{"compound": "Ge-substituted Pca2₁ ZrO2, 6.25% of cation sites", "system": "(111)-oriented film at +1% biaxial strain, single Zr30Ge2O64 special quasirandom structure, lowest unconstrained polarization-switching path found for 32 formula units", "method": "HSE06 on r2SCAN+rVV10 geometries", "remark": "not checked against measurements; the path passes a structure below both polar states", "polarisation switching barrier [meV per formula unit]": 3.3}
{"compound": "diamond cubic silicon", "space_group": "Fd-3m, No. 227", "system": "Zn on a lattice site complexed with Ge on a lattice site, charge -1, spin 1/2, about Cs symmetry, nucleus: Si with 4 Si at 2.35 to 2.36 Å, 3.81 Å from the atom with the most spin", "method": "PBEsol on HSE06 geometries", "remark": "sensitive to the k-mesh; the isotropic part lacks core polarization", "²⁹Si isotropic hyperfine coupling constant [MHz]": -12.6, "b(²⁹Si) (A∥ = a + 2b) [MHz]": -3.94}
{"compound": "a 4-atom Ru cluster on bare RuAl(110)", "system": "unreacted with the surface", "method": "r2SCAN+rVV10", "remark": "this method missed its lab check; the slab's magnetism may be an artefact", "energy of the heaped or upright form less the flat-lying form [eV]": 1.89}
{"compound": "the reaction CH3C(C)CHC(C)CH3* → CH3C(C)CHCCH3* + C* on Ru(0001)", "method": "rev-vdW-DF2", "breaking C–C bond length in the transition state [Å]": 2.29, "magnitude of the imaginary frequency at the transition state in the rigid-slab approximation [1/cm]": 102, "net QTAIM charge on the adsorbate in the transition state [e]": -1.15, "change in forward activation energy on including zero-point energy [eV]": -0.09}
{"compound": "gaseous SnCl2(OMe2)⁻", "system": "doublet, in loosely held pieces, anion of: dichloro(dimethyl ether)tin", "method": "ωB97X-D3(BJ)", "net atomic charge of tin in the Hirshfeld scheme [e]": -0.10, "Hirshfeld charge q(Cl) per atom [e]": -0.39, "Hirshfeld spin density on Sn": 0.86, "spin population (Hirshfeld) of each chlorine atom": 0.05}
{"compound": "wurtzite aluminum nitride", "system": "N monovacancy complexed with a substitutional Zn impurity at the Al site, q = 0", "method": "r²SCAN", "remark": "the vacancy's electrons may be shared out unevenly", "Al Bader charge averaged over 2 atoms of the type with the lower signed value among 2 types 2.4 Å from the defect center [e]": 1.94, "Al QTAIM charge (single atom, 2.4 Å from the defect centre, higher-valued of 2 site types there) [e]": 2.08, "avg. Bader charge (3 N sites, 2.5 Å from defect center) [e]": -2.23, "net atomic charge from Bader analysis for one N atom 2.9 Å from the center of the defect [e]": -2.41, "net atomic charge from Bader analysis for one Al atom 2.9 Å from the center of the defect [e]": 2.41, "avg. Bader charge (2 N sites, 3.2 Å from defect center) [e]": -2.42}
{"compound": "amorphous GaZnO_x (Ga/Zn = 2/1)", "system": "nearest metal to an H on metal at an O vacancy holding one H (charge +1)", "method": "r²SCAN", "remark": "such values missed their lab check; a learned potential made the glass; some sites include a lasting rearrangement of the glass", "⁷¹Ga nuclear quadrupole coupling constant C_Q (mean absolute value, 6 sites with Ga in that position) [MHz]": 18.9, "magnitude of the weakest ⁷¹Ga NMR quadrupolar coupling C_Q among 6 such Ga sites [MHz]": 14.2, "largest magnitude of the ⁷¹Ga quadrupole coupling constant C_Q over 6 sites where the metal is Ga [MHz]": 21.2, "⁷¹Ga NMR C_Q magnitude spread (1σ, 6 sites where that atom is Ga) [MHz]": 2.8}
{"compound": "copper dialuminide", "space_group": "I4/mcm, No. 140", "system": "interstitial P atom, at 1 bar P2, assuming no compound formation", "method": "PBEsol on rescaled r2SCAN geometries", "remark": "not checked against measurements", "base-10 logarithm of the solid solubility of phosphorus at 100 °C in atoms per matrix atom": -4.1, "base-10 logarithm of the solid solubility of phosphorus at 400 °C in atoms per matrix atom": -4.2, "base-10 logarithm of the solid solubility of phosphorus at 800 °C in atoms per matrix atom": -4.2}
{"compound": "hydroxylated monoclinic HfO2(-111), with 2.3 terminal OH and 2.3 bridging OH per nm²", "system": "band of the symmetric Mo-O stretch of O bonded to Hf and Mo (mixed with the skeletal bend at Hf bonded to seven O; one mode per cell) at the reacting site after the step O-H* + MoO2Cl2 → O-MoO2Cl* + HCl, 1.3 nm² cell", "method": "r2SCAN+rVV10", "remark": "the product may have lower forms", "average length of the stretching bonds [Å]": 1.761, "axial component of the bond's Cartesian interatomic force constant [eV/Å²]": 33.4, "relative weight of the specified vibration in the band [%]": 72}
{"compound": "Hf0.5Zr0.5O2 in the tetragonal P42/nmc structure with La replacing 12.5% of the cations, charge-balanced by vacancies on 3.12% of the O sites", "system": "epitaxial constraint: polar phase (001), biaxial strain 0%, orientation of lowest energy for this phase, 1 SQS, Hf14Zr14La4O62", "method": "r2SCAN+rVV10", "remark": "the tetragonal cell is distorted, and is tetragonal only on average", "average Born effective charge of La [e]": 4.21, "average Born effective charge of Hf [e]": 5.23, "average Born effective charge of Zr [e]": 5.34, "average Born effective charge of O [e]": -2.66}
{"compound": "scission of the B–O bond in the borosilicate glass model cluster B(OH)F-OSi(OH)3 by aqueous HF2⁻", "system": "3 additional explicit water molecules, 1 M etchant, associative mechanism", "method": "r2SCAN-D4/SMD//B3LYP-D4", "remark": "this method missed its lab check", "G(reactant complex) − G(separated reactants) at 25 °C [kJ/mol]": -4.4, "ΔG of TS1 for B-F bond formation at 25 °C with respect to the separate reactants [kJ/mol]": 11.4, "G(adduct intermediate) − G(separated reactants) at 25 °C [kJ/mol]": -34.6, "ΔG(separated reactants → TS2) for B–O bond cleavage with 2 transfers of H at 25 °C [kJ/mol]": 18.1, "ΔG(separated reactants → product complex) at 25 °C [kJ/mol]": -50.4}
{"compound": "3C-silicon carbide", "space_group": "F-43m, No. 216", "system": "C monovacancy complexed with a substitutional O impurity at the C site, 3C, q = +1, S = 1/2, approx. Cs point group", "method": "PBEsol on HSE06 geometries", "N↑ − N↓ summed over all C atoms [electrons]": 0.37, "N↑ − N↓ summed over all O atoms [electrons]": 0.00, "N↑ − N↓ summed over all Si atoms [electrons]": 0.63}
{"compound": "zinc-blende ZnSe", "space_group": "F-43m", "system": "interstitial C", "method": "HSE06", "remark": "a lower state may be missing; a charge may not be stable; this method missed its lab check", "highest stable charge state [e]": 3}
{"compound": "MoO2(acac)2 adsorbed on Mo(110)", "system": "acac: acetylacetonate", "method": "detailed balance with unit sticking on optB88-vdW//rev-vdW-DF2", "remark": "the same calculation in rev-vdW-DF2 missed its lab check on binding energies; some starts fell apart, so it may be short-lived", "log10 of the desorption rate constant in s⁻¹ at 200 °C": -42.2, "log10 of the desorption rate constant in s⁻¹ at 300 °C": -31.1, "log10 of the desorption rate constant in s⁻¹ at 400 °C": -23.3}
{"compound": "MoF6 adsorbed on the F-precovered (9.7 nm⁻²), Si-terminated (112) surface of tetragonal MoSi2", "system": "simulation cell of 1.24 nm² in the surface plane", "method": "rev-vdW-DF2", "remark": "this method missed its lab check on clean surfaces; the surface itself rearranges; the layer rearranges into a higher form than its reference, and a lower one may exist; an adsorbed state may be short-lived; a ligand has nearly left the adsorbed molecule; may include a further rebuilding of the surface", "coverage-induced change in adsorption energy from the clean surface (positive if weaker) [eV]": 1.71}
{"compound": "gaseous ZnH(NEtMe)", "system": "name: (ethylmethylamido)hydridozinc", "method": "PBE0-D3(BJ)//ωB97X-D3(BJ)", "remark": "not checked against measurements", "vertical ionization potential [eV]": 7.51, "adiabatic ionisation energy [eV]": 7.32}
{"compound": "aq. reaction producing SiH2F(OH) + GeH(SiH3)3 from HF + Ge(SiH3)3(SiH2OH)", "system": "1 M undissociated species in pure water, implicit solvent only", "method": "ωB97M-V/SMD//B3LYP-D4", "remark": "checked against only a few measurements; the continuum hydrates HF too weakly", "ΔG_rxn at 25 °C [kJ/mol]": -123.7, "change in electronic energy on reaction [kJ/mol]": -112.8}
{"compound": "initially bare TiN(100), after replacing 2.8 N per nm² by 3 Cl each", "system": "reaction N(surface) + 3 HCl(g) → 3 Cl(surface) + NH3(g), 0.71 nm² cell", "method": "RPBE//r2SCAN+rVV10", "remark": "not checked against measurements; a rebuilt layer, which a real surface needn't reach", "mean energy change of the reaction on going from zero to this coverage [eV]": -1.93, "average reaction energy from 1.4 per nm² to this coverage [eV]": -1.23}
{"compound": "rutile TiO2 with 1 La for Ti and 1 interstitial Li in 8 formula units", "system": "lowest arrangement found, stress-free, space group P1, the ideal rutile cell's axes a ≤ b, single domain at 0 K and fixed strain", "method": "LDA", "remark": "the same calculation in r2SCAN+rVV10 missed its lab check; the rutile cell is partly reconstructed; the cell is polar, so this may be a frozen ferroelectric's response; undoped rutile TiO2 comes out much too soft", "smallest eigenvalue of the static dielectric tensor": 15.2, "second-largest eigenvalue of the total (electronic + ionic) dielectric tensor": 38.3, "largest eigenvalue of the static dielectric tensor": 51.6}
{"compound": "alpha-quartz silica", "space_group": "P3221, No. 154", "system": "substitutional N impurity at the O site complexed with a substitutional Ga impurity at the Si site, charge 0, spin 1, about C1 symmetry, nucleus: Si with 3 O at 1.59 Å and 1 N at 1.77 Å, 1.77 Å from the atom with the most spin", "method": "HSE06", "remark": "the isotropic part lacks core polarization", "²⁹Si isotropic hyperfine coupling constant [MHz]": 26.6, "b(²⁹Si) (A∥ = a + 2b) [MHz]": -0.82}
{"compound": "gas-phase reaction MoO2F → MoO2 + F", "method": "PBE0-D3(BJ)", "heat of reaction, ΔH, at 298 K [kJ/mol]": 557.6, "entropy of reaction at 298 K and 1 bar [J/(mol K)]": 126}
{"compound": "In-Ga-Zn oxide (amorphous, 2:3:1 metal atomic ratio)", "system": "O atom (bonded to 3 Ga; 3.44 Å from the defect) at interstitial H (charge -1; as a hydroxyl; nearest metals Zn at 2.5 Å, Ga at 2.5 Å, Ga at 2.6 Å, Ga at 2.8 Å and Ga at 3.2 Å)", "method": "r²SCAN", "remark": "such values missed their lab check; a learned potential made the glass; metals trap two of the electrons, and in HSE06 such forms are almost never as stable as charge +1", "nuclear quadrupole coupling constant C_Q of ¹⁷O [MHz]": 6.28, "η_Q": 0.13}
{"compound": "alumina", "system": "primary Al recoil, corundum structure, PKA coordinated by 6 O, 190-atom supercell, T = 0 K, recoil direction about 3° from [11-20] and 29° from the direction to a bonded neighbor, impact parameter 0.2 Å with the Al atom 4.8 Å ahead", "method": "r2SCAN molecular dynamics", "remark": "this method missed its lab check in oxides; from the kinematics of one head-on collision with a free atom", "minimum incident H ion energy to transfer the threshold displacement energy (any surviving defect) [eV]": 295, "minimum incident He ion energy to transfer the threshold displacement energy (any surviving defect) [eV]": 91.1, "minimum incident B ion energy to transfer the threshold displacement energy (any surviving defect) [eV]": 50.2, "minimum incident F ion energy to transfer the threshold displacement energy (any surviving defect) [eV]": 42.3, "minimum incident Ar ion energy to transfer the threshold displacement energy (any surviving defect) [eV]": 42.6, "minimum incident As ion energy to transfer the threshold displacement energy (any surviving defect) [eV]": 52.7}
{"compound": "zinc-blende gallium arsenide", "space_group": "F-43m, No. 216", "system": "substitutional Gd impurity at the Ga site, BTE-RTA at 300 K, neutral defect density of 1e20 cm^-3", "method": "PBEsol (partly with r2SCAN force constants) + T-matrix and Boltzmann transport", "remark": "the same calculation in r2SCAN missed its lab check; from a small supercell, whose images affect the defect strongly", "50% accumulation frequency of the lattice thermal conductivity [THz]": 2.0, "cutoff phonon mean free path for 50% accumulation of κ_lat [nm]": 76}
{"compound": "bare C54-phase TiSi2(001)", "system": "C atom (bonded to 2 H, N and C; one of 4 alike) of intact adsorbed SiH2(NEt2)2, at a coverage of 0.64/nm²", "method": "r2SCAN ΔSCF on r2SCAN+rVV10 geometries", "remark": "not checked against measurements; the thin slab distorts; the surface is metastable, as it has a lower form; partly dissociated, with a bond stretched by over 18%", "core-level C 1s binding-energy shift (relative to C bonded to 2 H, N and C in gaseous SiH2(NEt2)2, after adding the adsorbate-free surface's work function) [eV]": -1.79, "initial-state part of the C 1s shift (relative to C bonded to 2 H, N and C in gaseous SiH2(NEt2)2, after adding the adsorbate-free surface's work function) [eV]": 0.25, "final-state (screening) part of the C 1s shift (relative to C bonded to 2 H, N and C in gaseous SiH2(NEt2)2, after adding the adsorbate-free surface's work function) [eV]": -2.04}
{"compound": "rutile-structured TiO2 with Ti-site Zr substitution (1 in 8 f.u.)", "system": "(001) film at +2% biaxial strain, space group P1, the ideal rutile cell's axes a ≤ b, single domain at 0 K and fixed strain", "method": "PBEsol", "remark": "the same calculation in r2SCAN+rVV10 missed its lab check; functionals disagree on how polar it is; the cell is polar, so this may be a frozen ferroelectric's response; undoped rutile TiO2 comes out much too soft", "smallest eigenvalue of the static dielectric tensor": 124, "second-largest eigenvalue of the total (electronic + ionic) dielectric tensor": 182, "largest eigenvalue of the static dielectric tensor": 225}
{"compound": "Zn-doped polar orthorhombic Hf0.5Zr0.5O2 (Pca2₁) with Zn on 6.25% of cation sites and charge-compensating vacancies on 3.12% of O sites", "system": "fully relaxed (zero stress), one Hf15Zr15Zn2O62 SQS realization, single ferroelectric domain, Voigt axes 1 ∥ long lattice vector and 3 ∥ P counted from fluorite", "method": "r²SCAN", "remark": "not checked against measurements", "piezoelectric strain coefficient d33 [pm/V]": -0.7, "piezoelectric strain coefficient d31 [pm/V]": -2.6, "piezoelectric strain coefficient d32 [pm/V]": -2.3, "piezoelectric strain coefficient d15 [pm/V]": -0.9, "piezoelectric strain coefficient d24 [pm/V]": 9.5, "d33,f of a substrate-clamped film along the c axis [pm/V]": -2.15}
{"compound": "In-Ga-Zn oxide (amorphous, 2:1:2 metal atomic ratio)", "system": "O atom (of a hydroxyl; neighbours Ga at 2.02 Å (which has 5 O), Ga at 2.02 Å (5 O), Zn at 2.29 Å (5 O); H at 0.971 Å; 0.97 Å from the defect) at interstitial H (charge -1; as a hydroxyl; nearest metals Ga at 2.5 Å, Ga at 2.6 Å, Zn at 2.7 Å, Zn at 2.7 Å and Zn at 3.0 Å)", "method": "r²SCAN", "remark": "not checked against measurements; a learned potential made the glass; it may ionize in a larger cell; metals trap two of the electrons, and in HSE06 such forms are almost never as stable as charge +1; includes a lasting rearrangement of the glass; without the cell's charged background, about 0.2 eV higher per unit of positive charge; with the core hole its sign may differ", "initial-state oxygen 1s core-electron binding energy minus its mean value in the film without defects [eV]": 0.49, "O 1s binding energy shift in the initial-state approximation, relative to the same atom without the defect [eV]": 0.80}
{"compound": "H⁻ + SbHF dissociation channel of isolated SbH2F⁻", "method": "ωB97M-V//ωB97X-D3(BJ)", "remark": "not checked against measurements", "D(0 K) [eV]": 2.33}
{"compound": "first transition state (TS1) in the aqueous reaction of F⁻ with Ga(OH)2(H2O)-OGa(OH)2(H2O) (Ga2O3 model cluster, Ga-O scission)", "system": "3 further explicit waters, etchant at 1 mol/L, a path on which the metal first binds the new group; at this point: Ga-F forms", "method": "B3LYP-D4/C-PCM", "d(Ga–O) for the bond to the leaving group [Å]": 1.898, "magnitude of the imaginary wavenumber [1/cm]": 117, "interatomic distance r(Ga-F) for the developing bond [Å]": 2.562, "attack angle relative to the bond to the leaving group [degrees]": 81}
{"compound": "pair of neutral Zr and Pb atoms in vacuum", "system": "lowest potential curve found, separated-atom asymptote set to zero", "method": "scalar-relativistic PBE0", "remark": "not checked against measurements; lacks spin-orbit coupling, which matters here", "two-body interaction energy at 1.8 Å separation [eV]": 11.03, "two-body interaction energy at 2 Å separation [eV]": 3.845, "two-body interaction energy at 2.2 Å separation [eV]": 0.311, "two-body interaction energy at 2.4 Å separation [eV]": -1.175, "two-body interaction energy at 2.6 Å separation [eV]": -1.934}
{"compound": "bare monoclinic-phase ZrO2 (-111) substrate", "system": "surface Zr atom (bonded to 6 O, and to N of the adsorbate; 1.0 Å below the adsorbate-free surface's top heavy atom) beside intact adsorbed SiMe2(NMe2)2, at a coverage of 0.75/nm²", "method": "r2SCAN on r2SCAN+rVV10 geometries", "ground-state q_Bader(Zr) [e]": 2.65, "final-state Bader charge of Zr, including the core-hole charge [e]": 2.67}